Ni2Si2Zr in I4/mmm, #139
functional: optB86b-vdW
density of states within about 0.4 eV of the Fermi level: 0.603 states/eV per atom

Ca8Y in I4/mmm, #139, neutral oxygen interstitial defect (O_{i}), 27-atom supercell
functional: r2SCAN
density of states within about 0.4 eV of the Fermi level: 1.107 states/eV per atom